Simulation summary

Crystal  Space group  Case  Theory  Remark  Result
SiGe (F-43m) with O replacing 3.12% of the Ge atoms (7.3×10²⁰ cm⁻³)  -  ordered alloy, periodic array of neutral dopants, at the undoped r2SCAN lattice, site symmetry mm2, no spin-orbit coupling  HSE06 on r2SCAN geometries  not checked against measurements  doping-induced valence band edge shift (aligned at the host cores) -0.102 eV; spectral weight retained by the valence band edge 80 %; VBM weight on O 0.9 %; change in CBM energy due to doping, with the host atom cores as reference -0.013 eV; unfolded weight at the conduction band edge Ec 82 %; oxygen character of the conduction band edge 2.2 %
cubic yttrium(III) oxide  Ia-3, cubic  pair made of a germanium-on-yttrium substitution and a nitrogen-on-oxygen substitution, in its lowest form at each charge  DD-r2SCAN  the supercell may bias an open shell's anisotropy; not checked against measurements  lower bound over defect orientations of the formation energy change per unit tensile biaxial strain in the (001) plane, charge +1, Fermi level at VBM 56 meV/%; (dE_f/dε_∥)_max over orientations, (001) biaxial strain, tension positive, q = +1, EF = E_VBM 121 meV/%; minimum ∂E_form/∂ε over orientations, uniaxial tension along [110] with lateral relaxation, charge state +1, Fermi level at Ev 2 meV/%; strain coefficient of the formation energy (tension positive) for uniaxial loading along [110] with free lateral relaxation, most positive over orientations, charge +1, Fermi level at EV 67 meV/%
monoclinic hafnium dioxide  P2_1/c, monoclinic  pair made of a magnesium-on-hafnium substitution and a tantalum-on-hafnium substitution, charge 0, spin 1/2, about C1 symmetry, nucleus: O with 3 Hf at 2.03 to 2.15 Å, 2.81 Å from the atom with the most spin  r2SCAN on HSE06 geometries  this charge is never the stable one; in a test radical the isotropic part was over 25% off the all-electron value  ¹⁷O hyperfine coupling (Axx + Ayy + Azz)/3 -9.30 MHz; anisotropic ¹⁷O hyperfine coupling constant b (A∥ = a + 2b) -8.76 MHz
fluorinated (0001)-oriented alpha-phase Al2O3, fluorine areal density 10.2×10¹⁴ cm⁻²  -  reaction Al* + N2H4(g) → Al(N2H4)* at a top Al atom (originally bonded to 3 F and 3 O), in a rebuilt form of the surface, 1.37 nm² cell  r2SCAN+rVV10  not checked against measurements; the surface has many rebuilt forms, and lower ones may exist  ΔE_rxn for the ligand-uptake step -2.72 eV
Ru in place of one Al atom 2.9 Å below the Al-terminated NiAl(100) surface  -  -  rev-vdW-DF2  -  height of the ruthenium atom over the uppermost atoms of the pristine surface -2.73 Å; off-center displacement of Ru 0.12 Å; distance between Ru and the closest Al atom 2.53 Å; distance between Ru and the closest Ni atom 2.64 Å; AIM atomic charge q_Ru -1.01 e; largest host-lattice atomic displacement u_max 0.32 Å
exchange reaction RuHCl(CO)3(g) + AlH3(g) → RuH2(CO)3(g) + AlH2Cl(g)  -  -  PBE0-D3(BJ)//ωB97X-D3(BJ)  not checked against measurements  H(products) − H(reactants) at 298 K -72.6 kJ mol⁻¹
Si(100)-(2×1), with one Cl on each dimer atom  -  etch step (*Si)2(*SiCl)SiCl + HCl(g) → (*Si)(*SiCl)SiCl2 + *SiH (HCl breaking the Si-Si back bond; doped with P; P in place of a subsurface Si, two bonds from the site), 1.18 nm² cell  HSE06-D3(BJ)//r2SCAN+rVV10  a state is metallic, and so sensitive to the k-mesh; its electronic state is in doubt; its k-points omit Γ, so the gap may be too wide  computed band gap of the thin slab before the reaction step, including surface states 0.00 eV
the reaction Ni(CH2CHCH2)(Cp)* → Ni(CH2CHCH)(Cp)* + H* on Ni-terminated δ-Ni2Si(100) (axes b < a < c) precovered with 5.7 CH3 per nm²  -  1.05 nm² cell  RPBE//rev-vdW-DF2  the layer rearranges into a higher form than its reference, and a lower one may exist; it binds differently on the clean surface  transition-state energy relative to that on the clean surface, both referenced to the gas phase 3.16 eV
cluster of 2 Pt atoms on W(110) precovered with 0.5 ML of O at threefold sites in a (2×1) pattern  -  lowest form found, unreacted with the surface  RPBE  the same calculation in r2SCAN+rVV10 missed its lab check; rests on an intact structure that is metastable against reacting with the surface  −E_form per atom of the adsorbed cluster, relative to isolated adatoms (positive = stable) 0.03 eV; detachment energy of one atom to an isolated adatom 0.05 eV; formation energy per atom with respect to bulk metal 0.09 eV; average binding energy per atom of the supported cluster, free-atom reference (positive = bound) 4.74 eV
anatase TiO2  I41/amd  Er on Ti's site  DFT-HSE06  a further charge may be stable; not checked against measurements  lowest value of q among the stable charge states -1 e
aluminum nitride (AlN)  -  pair made of a scandium-on-aluminum substitution and a nitrogen monovacancy, charge +1, atom: Sc with 4 N at 2.02 to 2.88 Å, part of the defect  PBEsol ΔSCF on r2SCAN geometries  such values missed their lab check, which had only other elements  Sc 2p XPS chemical shift vs. Sc on the Al site (q = 0) 0.73 eV
(111) surface of copper, initially bare, with 4.6 oxygen atoms added per square nanometer  -  recoil ejection of CuO from the surface, kick along the outward normal to the group CuO as a whole with ligands that it shared with its neighbours, which has 9 Cu-Cu and 2 O-Cu bonds to the surface and whose Cu lies 1.10 Å below the highest atom, 0.66 nm² cell at 0 K, one trajectory after a recoil of 7.869 eV  r2SCAN molecular dynamics  -  vertical displacement of CuO at 128.42 fs 3.52 Å; vertical displacement of CuO at 180.31 fs 4.02 Å